Task: estimate the DFT-r2SCAN result for B at the Σ13 (431) symmetric tilt grain boundary about [1̄11] in bcc W (most stable interstitial site, one solute atom per 1.02 nm²) (remark: this method missed its lab check).
Answer: energy of the segregated solute minus that of the solute on an interstitial site in bulk W -3.31 eV